monoclinic HfO2 (space group P21/c), C on O's site, charge +1, spin 1/2, on the O site with 3 Hf at a mean 2.08 Å, about C1 symmetry, nucleus: O with 1 C at 1.46 Å and 3 Hf at 2.20 to 2.22 Å, 1.46 Å from the atom with the most spin | DD-PBE0 on HSE06 geometries | ¹⁷O hyperfine coupling (A$_{xx}$ + A$_{yy}$ + A$_{zz}$)/3 -9.84 MHz | uniaxial hyperfine constant b of the oxygen-17 nucleus (A∥ = a + 2b) -11.3 MHz | eQV_zz/h at the ¹⁷O nucleus -7.38 MHz | spin density integrated over the atom's Voronoi cell 0.069 electrons
sapphire (Al$_{2}$O$_{3}$), In$_\text{Al}$, charge -1, spin 1/2, about C3 symmetry, nucleus: O with 3 Al at 1.82 to 1.93 Å and 1 In at 2.34 Å, 2.34 Å from the atom with the most spin, mean of 3 alike | r²SCAN on HSE06 geometries (remark: this charge is never the stable one; in a test radical the isotropic part was over 25% off the all-electron value) | ¹⁷O hyperfine coupling (A$_{xx}$ + A$_{yy}$ + A$_{zz}$)/3 -33.2 MHz | uniaxial hyperfine constant b of the oxygen-17 nucleus (A∥ = a + 2b) -3.13 MHz
wurtzite ZnO (space group P6$_{3}$mc), Se$_\text{O}$, charge +1, spin 1/2, about C1 symmetry, nucleus: O with 4 Zn at 1.92 to 2.00 Å, 3.28 Å from the atom with the most spin | PBEsol on HSE06 geometries (remark: rough, as it's sensitive to the k-mesh) | ¹⁷O hyperfine coupling (A$_{xx}$ + A$_{yy}$ + A$_{zz}$)/3 -1.12 MHz | uniaxial hyperfine constant b of the oxygen-17 nucleus (A∥ = a + 2b) -2.81 MHz
InGaZnO$_{4}$ (space group P2/m), (F$_\text{i}$ + F$_\text{O}$) complex, Ga and Zn ordered in rows, charge +2, spin 1, on the O site with 2 Ga and 2 Zn at a mean 1.99 Å, about C1 symmetry, nucleus: O with 1 Ga at 1.90 Å and 2 Zn at 2.00 Å, 6.61 Å from the atom with the most spin | DD-PBE0 on HSE06 geometries (remark: the defect's images may have set the spin's place) | ¹⁷O hyperfine coupling (A$_{xx}$ + A$_{yy}$ + A$_{zz}$)/3 -33.7 MHz | uniaxial hyperfine constant b of the oxygen-17 nucleus (A∥ = a + 2b) -36.5 MHz | eQV_zz/h at the ¹⁷O nucleus -6.43 MHz | spin density integrated over the atom's Voronoi cell 0.447 electrons